Measurements on FeTiO3 (ilmenite, R-3) find an ordered moment of 4 μB (for Fe). With PBEsol, we obtain for FeTiO3 (R3c) (remark: doubtful) a largest spin moment on one atom of 3.315 μB.

With PET-OMAD-S (machine-learned potential), we obtain for Cu2NI (I-4m2, #119) (at 6 GPa) a volume of 18.1 Å³/atom.